## Co4Al2Si3Ge (space group Cm), at 5 GPa
r2SCAN results
distance from germanium to the furthest atom in its first coordination sphere: 2.782 Å
relative change in volume ΔV/V0: -2.496 %

## PbB2ZrO6 (space group R-3)
HSEsol results
computed energy gap: 5.35 eV

## C17H10N5O8Te4 (space group P-1)
r2SCAN+D3(BJ) results
remark: doubtful: the cell isn't fully relaxed
volume: 12.6 Å3/atom

## RhInCu₂ (space group Pmm2, #25)
HSE06 results
B0: 128 GPa

## CdHgZn2S4 (space group P1)
PET-OMat-S (machine-learned potential) results
polycrystalline transverse sound velocity: 2.150 km s⁻¹
θD from elastic constants: 251.4 K

## Pb₄TiRuO₈ (space group Cmmm, #65)
MACE-MPA-0 (machine-learned potential) results
remark: without LO-TO splitting
highest-frequency Γ mode without LO–TO splitting: 709 cm-1

## inverse spinel Mg₂TiO₄ (space group Imma, #74), +3% biaxial strain parallel to (001)
PBEsol results
distance from titanium to the furthest atom in its first coordination sphere: 2.027 Å
perpendicular strain ε⊥ along the (001) normal: -3.598 %

## Fe₃Ni (space group Cmmm, #65)
MS0 results
formation enthalpy: -0.01 eV atom⁻¹